Task: estimate the RPBE on r2SCAN+rVV10 geometries result for one Au atom on free-standing pristine monolayer GaSe (remark: not checked against measurements; may not be converged).
Answer: barrier to pass through the sheet from its deepest site 1.67 eV

Task: estimate the optB88-vdW//rev-vdW-DF2 result for the elementary step SiBr2I* + * → SiBr2* + I* on NbSi2(10-12) with Si termination (remark: not checked against measurements).
Answer: reaction energy (each species adsorbed separately) -0.36 eV

Task: estimate the r2SCAN+rVV10 result for the reaction Zr* + 4 F* + Zn(C2H5)2(g) → Zr vacancy + ZrF3(C2H5)(g) + ZnF(C2H5)(g) at a top Zr atom (originally bonded to 6 F) on β-ZrF4 (100) facet (1.54 nm² surface cell) (remark: this method missed its lab check on which materials etch).
Answer: overall reaction energy per atom removed 4.57 eV

Q: What does rev-vdW-DF2 give for an adlayer of Me-amd on Al-terminated RuAl(100) (1.61 nm² cell, Me-amd: N,N'-dimethylacetamidinate) (remark: not checked against measurements; a forced packing, past saturation)?
A: The mean formation energy per adsorbate (4.3 per nm², against CH4(g), NH3(g) and H2(g)) is 3.13 eV.

Task: estimate the DFT-r2SCAN result for cubic SiC (3C, F-43m) doped with 7.6×10²⁰ cm⁻³ As (1.56% of the C sites) (neutral dopants in a periodic supercell, undoped r2SCAN lattice parameters, without SOC) (remark: not checked against measurements).
Answer: shift of the valence band edge on doping (aligned at the host's cores) 0.024 eV, spectral weight kept by the valence band edge 94 %, share of the valence band edge on As 4.3 %, shift of the conduction band edge on doping (aligned at the host's cores) -0.062 eV, spectral weight kept by the conduction band edge 99 % and share of the conduction band edge on As 1.3 %

Q: What does HSE06 on r2SCAN geometries give for an O atom (bonded to 2 In and 1 Ga; 2.89 Å from the defect) at interstitial H (charge +1; as a hydroxyl; nearest metals Zn at 2.4 Å, In at 2.5 Å, In at 2.7 Å, Ga at 3.0 Å and In at 3.0 Å) in amorphous indium gallium zinc oxide with an atomic ratio of In:Ga:Zn = 3:1:2 (remark: such values missed their lab check; a learned potential made the glass; the sign means little, as η is near 1)?
A: The quadrupole coupling C_Q of ¹⁷O is 5.52 MHz.

Task: estimate the transition-state theory on r2SCAN+rVV10 result for the reaction MoCl5 → MoCl4* + Cl* at a full inhibitor layer of acetic acid (bound by AcOH + OH* → C2H3O2* + H2O; 6.7 per nm²) on amorphous HfO2 with 6.7 OH per nm² (1.19 nm² cell, gas at 10 Pa) (remark: not checked against measurements; from a constrained structure, not a true saddle; one patch of a glass that a learned potential made; with estimated vibrations).
Answer: Arrhenius activation energy of the reaction from the adsorbed state (400 °C) 5.11 eV, log10 of the prefactor of the reaction from the adsorbed state in s⁻¹ (400 °C) 13.2, log10 of the rate constant of the reaction from the adsorbed state in s⁻¹ (400 °C) -25.1 and log10 of the reaction probability per collision (400 °C) -34.4

Q: What does r2SCAN+rVV10 give for polar orthorhombic (Pca21) ZrO2 with Sn on 6.25% of the cation sites (unstressed, one Zr30Sn2O64 SQS, uniform polarization inversion, polar → tetragonal → reversed polar)?
A: The mean travel of the anions relative to the cations is 0.560 Å and the effective charge of an anion over its travel is -1.96 e.

Q: What does r2SCAN+rVV10 give for antipolar orthorhombic (Pbca) ZrO2 doped with 6.25 cat.% Sc, charge-compensated by oxygen vacancies on 1.56% of the O sites (in-plane lattice fixed to the polar phase's (001) plane at -3% biaxial strain, most stable orientation of this phase, one Zr30Sc2O63 special quasirandom structure) (remark: not checked against measurements)?
A: The shortest edge of the pseudocubic cell is 4.908 Å, the middle edge of the pseudocubic cell is 5.102 Å and the longest edge of the pseudocubic cell is 5.302 Å.

Q: What does DFT-PBEsol give for Ca1 Ni4 Sn2 (I4/mcm) (r2SCAN-relaxed structure)?
A: The ballistic conductance per area (across the (001) plane) is 0.591 ×10¹⁵ S/m², the ballistic conductance per area (across the (100) plane) is 0.389 ×10¹⁵ S/m², the ballistic conductance per area (across the (110) plane) is 0.378 ×10¹⁵ S/m², the ballistic conductance per area (across the (101) plane) is 0.530 ×10¹⁵ S/m² and the ballistic conductance per area (across the (111) plane) is 0.482 ×10¹⁵ S/m².

Task: estimate the r2SCAN+rVV10//rev-vdW-DF2 result for cyclo-C(CH2CH3)CH2CH2CH2CH adsorbed on the Al/Ni-terminated NiAl(110) surface (remark: the same calculation in rev-vdW-DF2 missed its lab check on binding energies).
Answer: harmonic free energy of adsorption at 10 Pa (200 °C) 0.50 eV, harmonic free energy of adsorption at 10 Pa (300 °C) 0.76 eV and harmonic free energy of adsorption at 10 Pa (400 °C) 1.01 eV

Task: estimate the DFT-r2SCAN result for a free-standing (001) nanofilm (thickness 1.18 nm) of As1 Nb1 (I4_1md) (asymmetric slab of 8 atomic layers, ordered O adlayer (8.3 atoms/nm²) on the Nb-terminated top surface, T = 300 K, transport along the higher-conductance in-plane <100> direction, projected onto atomic spheres).
Answer: share of the ballistic conductance (on the adsorbed O) 2.1 %, share of the ballistic conductance (layer 1 from the top, Nb) 43.4 %, share of the ballistic conductance (layer 2 from the top, As) 2.6 %, share of the ballistic conductance (layer 3 from the top, Nb) 13.4 %, share of the ballistic conductance (layer 4 from the top, As) 1.5 % and share of the ballistic conductance (layer 5 from the top, Nb) 9.3 %